{"compound": "Y,V-codoped polar orthorhombic ZrO2 (Pca2₁) with 9.38% Y and 9.38% V on the cation sites", "system": "at zero stress, single quasirandom Zr26Y3V3O64 supercell without domain walls, tensor axes: 1 long axis, 3 along P (P = 0 in fluorite)", "method": "r²SCAN+rVV10", "remark": "not checked against measurements; the polar phase is strongly distorted", "elastic constant C44 [GPa]": 51, "elastic constant C55 [GPa]": 16, "elastic constant C66 [GPa]": 59}
{"compound": "bismuth-doped HfO2 in the polar Pca2_1 phase, Bi on 6.25% of cation sites with compensating V_O on 1.56% of O sites", "system": "at zero stress, single quasirandom Hf30Bi2O63 supercell without domain walls, tensor axes: 1 long axis, 3 along P (P = 0 in fluorite)", "method": "LDA", "remark": "not checked against measurements", "elastic constant C44 [GPa]": 90, "elastic constant C55 [GPa]": 90, "elastic constant C66 [GPa]": 126}
{"compound": "erbium-doped Hf0.5Zr0.5O2 in the polar Pca2_1 phase, Er on 6.25% of cation sites with compensating V_O on 1.56% of O sites", "system": "coherently strained (001) film, -2% biaxial, disorder represented by one Hf15Zr15Er2O63 quasirandom cell, single ferroelectric domain, 1-axis long, 3-axis parallel to the fluorite-referenced polarization", "method": "PBEsol", "remark": "not checked against measurements", "elastic constant C44 [GPa]": 83, "elastic constant C55 [GPa]": 86, "elastic constant C66 [GPa]": 128}
{"compound": "Pca2₁ HfO2", "system": "(001)-oriented film, ε = -2% (biaxial), monodomain, x1 along the long cell axis, x3 along P referenced to fluorite", "method": "LDA", "remark": "not checked against measurements", "elastic constant C44 [GPa]": 100, "elastic constant C55 [GPa]": 113, "elastic constant C66 [GPa]": 162}
{"compound": "polar orthorhombic (Pca21) ZrO2 with Ge on 6.25% of the cation sites", "system": "coherently strained (111) film, -1% biaxial, disorder represented by one Zr30Ge2O64 quasirandom cell, single ferroelectric domain, 1-axis long, 3-axis parallel to the fluorite-referenced polarization", "method": "r2SCAN", "remark": "not checked against measurements", "elastic constant C44 [GPa]": 79, "elastic constant C55 [GPa]": 57, "elastic constant C66 [GPa]": 100}
{"compound": "polar o-phase (Pca21) Hf0.5Zr0.5O2 containing uncompensated O vacancies at a site concentration of 3.12%", "system": "coherently strained (111) film, -2% biaxial, disorder represented by one Hf16Zr16O62 quasirandom cell, single ferroelectric domain, 1-axis long, 3-axis parallel to the fluorite-referenced polarization", "method": "PBEsol", "remark": "not checked against measurements", "elastic constant C44 [GPa]": 89, "elastic constant C55 [GPa]": 98, "elastic constant C66 [GPa]": 136}
{"compound": "calcium-doped Hf0.5Zr0.5O2 in the polar Pca2_1 phase, Ca on 3.12% of cation sites with compensating V_O on 1.56% of O sites", "system": "coherently strained (001) film, 0% biaxial, disorder represented by one Zr16Hf15CaO63 quasirandom cell, single ferroelectric domain, 1-axis long, 3-axis parallel to the fluorite-referenced polarization", "method": "r²SCAN+rVV10", "remark": "not checked against measurements", "elastic constant C44 [GPa]": 88, "elastic constant C55 [GPa]": 85, "elastic constant C66 [GPa]": 121}
{"compound": "scandium-doped ZrO2 in the polar Pca2_1 phase, Sc on 6.25% of cation sites with compensating V_O on 1.56% of O sites", "system": "at zero stress, single quasirandom Zr30Sc2O63 supercell without domain walls, tensor axes: 1 long axis, 3 along P (P = 0 in fluorite)", "method": "HSE06", "remark": "not checked against measurements", "elastic constant C44 [GPa]": 83, "elastic constant C55 [GPa]": 75, "elastic constant C66 [GPa]": 111}
{"compound": "In,Ta-codoped polar orthorhombic ZrO2 (Pca2₁) with 6.25% In and 6.25% Ta on the cation sites", "system": "at zero stress, single quasirandom Zr28In2Ta2O64 supercell without domain walls, tensor axes: 1 long axis, 3 along P (P = 0 in fluorite)", "method": "r²SCAN+rVV10", "remark": "not checked against measurements", "elastic constant C44 [GPa]": 86, "elastic constant C55 [GPa]": 86, "elastic constant C66 [GPa]": 123}
{"compound": "Pca2_1 HfO2:Si with 6.25% Si on the cation sublattice and 3.12% uncompensated O vacancies on the O sublattice", "system": "at zero stress, single quasirandom Hf30Si2O62 supercell without domain walls, tensor axes: 1 long axis, 3 along P (P = 0 in fluorite)", "method": "PBEsol", "remark": "not checked against measurements", "elastic constant C44 [GPa]": 88, "elastic constant C55 [GPa]": 74, "elastic constant C66 [GPa]": 112}
{"compound": "polar orthorhombic (Pca21) ZrO2 with 6.25% Ce on the cation sites, the dopants filling adjacent cation planes in turn, normal to the b axis", "system": "0 GPa, relaxed Zr30Ce2O64 supercell, single domain, 1-axis on the long axis, 3-axis on the polarization vector as defined from cubic fluorite", "method": "HSE06", "remark": "not checked against measurements", "elastic constant C44 [GPa]": 87, "elastic constant C55 [GPa]": 78, "elastic constant C66 [GPa]": 115}
{"compound": "polar orthorhombic (Pca21) ZrO2 with La on 6.25% of the cation sites and H on 3.12% of the anion sites", "system": "stress-free, one quasi-random Zr30La2O62H2 cell, single domain, axis 1 the long one and 3 along the polarization as counted from fluorite", "method": "r²SCAN+rVV10", "remark": "not checked against measurements", "elastic constant C44 [GPa]": 85, "elastic constant C55 [GPa]": 81, "elastic constant C66 [GPa]": 113}
{"compound": "strontium-doped Hf0.5Zr0.5O2 in the polar Pca2_1 phase, Sr on 3.12% of cation sites with compensating V_O on 1.56% of O sites", "system": "coherently strained (111) film, -2% biaxial, disorder represented by one Zr16Hf15SrO63 quasirandom cell, single ferroelectric domain, 1-axis long, 3-axis parallel to the fluorite-referenced polarization", "method": "PBEsol", "remark": "not checked against measurements", "elastic constant C44 [GPa]": 85, "elastic constant C55 [GPa]": 87, "elastic constant C66 [GPa]": 120}
{"compound": "lanthanum-doped ZrO2 in the polar Pca2_1 phase, La on 6.25% of cation sites with compensating V_O on 1.56% of O sites", "system": "coherently strained (111) film, -2% biaxial, disorder represented by one Zr30La2O63 quasirandom cell, single ferroelectric domain, 1-axis long, 3-axis parallel to the fluorite-referenced polarization", "method": "r²SCAN+rVV10", "remark": "not checked against measurements", "elastic constant C44 [GPa]": 80, "elastic constant C55 [GPa]": 77, "elastic constant C66 [GPa]": 108}
{"compound": "polar orthorhombic (Pca21) ZrO2 with Nd on 6.25% of the cation sites and compensating vacancies on 1.56% of the O sites", "system": "(001) film at +2% biaxial strain, one quasi-random Zr30Nd2O63 cell, single domain, axis 1 the long one and 3 along the polarization as counted from fluorite", "method": "r²SCAN+rVV10", "remark": "not checked against measurements", "elastic constant C44 [GPa]": 76, "elastic constant C55 [GPa]": 57, "elastic constant C66 [GPa]": 86}
{"compound": "Al,Ta-codoped polar orthorhombic ZrO2 (Pca2₁) with 3.12% Al and 3.12% Ta on the cation sites", "system": "at zero stress, single quasirandom Zr30AlTaO64 supercell without domain walls, tensor axes: 1 long axis, 3 along P (P = 0 in fluorite)", "method": "r²SCAN+rVV10", "remark": "not checked against measurements", "elastic constant C44 [GPa]": 84, "elastic constant C55 [GPa]": 84, "elastic constant C66 [GPa]": 119}